First-principles data

- CdNiPd3O8 (R-3m): r2SCAN+U density ρ 6.30 g/cm^3, energy above the convex hull of competing phases 57 meV per atom
- Mn2FeGaAl2 (#47): r²SCAN density ρ 5.90 g/cm^3, energy above the convex hull of competing phases 2 meV per atom, cohesive energy Ec 3.79 eV per atom, electronic DOS g(EF) 0.28 per eV per atom
- CuSc3O6 (#148): r²SCAN density ρ 4.32 g/cm^3, energy above the convex hull of competing phases 40 meV per atom, cohesive energy Ec 6.31 eV per atom
- Hf4SbTe (#129): r²SCAN density ρ 12.17 g/cm^3, energy above the convex hull of competing phases 126 meV per atom, cohesive energy Ec 5.49 eV per atom, electronic DOS g(EF) 0.56 per eV per atom
- Mo3GaSi5 (#5): r²SCAN density ρ 6.76 g/cm^3, energy above the convex hull of competing phases 19 meV per atom, cohesive energy Ec 5.19 eV per atom, electronic DOS g(EF) 0.28 per eV per atom
- gallium antimonate (#14): r²SCAN density ρ 6.50 g/cm^3, energy above the convex hull of competing phases -101 meV per atom, cohesive energy Ec 4.54 eV per atom [lab value: GaSbO4 (tetragonal, P42/mnm): density = 6.54 g/cm³ (powder, experimental density)]
- PdGe11O24 (#15): r2SCANh density ρ 6.51 g/cm^3
- Hf2RuOs (Fm-3m): r²SCAN density ρ 15.86 g/cm^3, energy above the convex hull of competing phases -4 meV per atom, cohesive energy Ec 7.61 eV per atom, electronic DOS g(EF) 0.14 per eV per atom
- TlLa2AlTa2O10 (C2/c): r²SCAN density ρ 7.76 g/cm^3, cohesive energy Ec 6.82 eV per atom
- In4TiO4 (#82): r2SCAN+rVV10 density ρ 5.65 g/cm^3, energy above the convex hull of competing phases 234 meV per atom, cohesive energy Ec 4.59 eV per atom, electronic DOS g(EF) 0.03 per eV per atom
- Sr6HfO8 (#225): r²SCAN density ρ 5.31 g/cm^3, energy above the convex hull of competing phases 24 meV per atom, cohesive energy Ec 5.83 eV per atom
- Mg10Sb2Te7 (C2): r2SCAN+rVV10 density ρ 3.71 g/cm^3, energy above the convex hull of competing phases 34 meV per atom, cohesive energy Ec 3.03 eV per atom
- LiIn2Al2Sb3Te2 (#119): r2SCAN+rVV10 density ρ 4.81 g/cm^3, energy above the convex hull of competing phases 24 meV per atom, cohesive energy Ec 3.21 eV per atom
- AgIn7Ga24O48 (#1): HSE density ρ 6.10 g/cm^3
- ordered Sr0.5Ca0.5O2 (#12): r²SCAN density ρ 3.91 g/cm^3, energy above the convex hull of competing phases 43 meV per atom, cohesive energy Ec 4.63 eV per atom
- TeSO6 (#4): r2SCAN+D4 density ρ 4.23 g/cm^3
- Mg2Sn2AsP3 (C2): r2SCAN+rVV10 density ρ 3.71 g/cm^3, energy above the convex hull of competing phases 2 meV per atom, cohesive energy Ec 3.44 eV per atom
- PaMn2 (#227): r²SCAN density ρ 11.46 g/cm^3, energy above the convex hull of competing phases -21 meV per atom, cohesive energy Ec 4.27 eV per atom, electronic DOS g(EF) 0.73 per eV per atom
- ordered Ga0.5Al0.5Te (#8): r2SCAN+rVV10 density ρ 4.71 g/cm^3, energy above the convex hull of competing phases -3 meV per atom, cohesive energy Ec 3.39 eV per atom
- Y2Tc2O7 (#227): r²SCAN density ρ 6.04 g/cm^3, energy above the convex hull of competing phases -30 meV per atom, cohesive energy Ec 6.44 eV per atom
- ScTi3N2 (P63/mmc): r²SCAN density ρ 4.64 g/cm^3, energy above the convex hull of competing phases 86 meV per atom, cohesive energy Ec 5.99 eV per atom, electronic DOS g(EF) 0.65 per eV per atom
- Ta3Au4 (I4/mmm): r²SCAN density ρ 18.19 g/cm^3, energy above the convex hull of competing phases 64 meV per atom, cohesive energy Ec 5.43 eV per atom, electronic DOS g(EF) 0.56 per eV per atom
- Cu2MgZrO4 (#10): r²SCAN density ρ 5.05 g/cm^3, energy above the convex hull of competing phases 68 meV per atom, cohesive energy Ec 5.59 eV per atom
- RbHfAsSe (#59): r²SCAN density ρ 5.44 g/cm^3, energy above the convex hull of competing phases 31 meV per atom, cohesive energy Ec 4.40 eV per atom, electronic DOS g(EF) 0.00 per eV per atom
- ZnAlAsTe (#113): r²SCAN density ρ 4.78 g/cm^3, energy above the convex hull of competing phases 45 meV per atom, cohesive energy Ec 3.10 eV per atom
- RaAgAuGeS4 (#5): r²SCAN density ρ 5.91 g/cm^3, energy above the convex hull of competing phases 0 meV per atom, cohesive energy Ec 3.80 eV per atom
- YHfGe2 (#31): r²SCAN density ρ 8.43 g/cm^3, energy above the convex hull of competing phases 52 meV per atom, cohesive energy Ec 5.36 eV per atom, electronic DOS g(EF) 0.41 per eV per atom
- La2GaN2 (#129): r²SCAN density ρ 6.82 g/cm^3, energy above the convex hull of competing phases 60 meV per atom, cohesive energy Ec 5.32 eV per atom, electronic DOS g(EF) 0.25 per eV per atom
- FeTi2TaO8 (#51): r2SCAN+U density ρ 5.30 g/cm^3, energy above the convex hull of competing phases 48 meV per atom
- BaLa3Ga4 (#59): r2SCAN+rVV10 density ρ 5.91 g/cm^3, energy above the convex hull of competing phases 36 meV per atom, cohesive energy Ec 4.00 eV per atom, electronic DOS g(EF) 0.74 per eV per atom
- K2Li4Au3 (#139): r²SCAN density ρ 5.30 g/cm^3, energy above the convex hull of competing phases 94 meV per atom, cohesive energy Ec 2.33 eV per atom, electronic DOS g(EF) 0.46 per eV per atom
- A15 Zr3Au (#223): LAK density ρ 8.89 g/cm^3, electronic DOS g(EF) 0.98 per eV per atom